DFT results

With r²SCAN+rVV10, we obtain for a free-standing (001) slab of monoclinic (P21/c) ZrO2 with 6 cation layers (2×1 supercell, non-passivated, 2 Sm_Zr and 1 V_O in each 54 Å² cell, dopants placed in the interior (middle) layers) (remark: not checked against measurements; the doped film is only metastable) an average ECN of Sm of 6.9, a mean Sm bond distance of 2.373 angstrom, an average Bader effective charge of Sm of 2.16 e, a d_min(Sm–Sm) of 4.92 angstrom, a nearest oxygen vacancy–samarium distance of 2.21 angstrom and a mean change in the vectors of bonds distant from the dopant sites of 0.16 angstrom.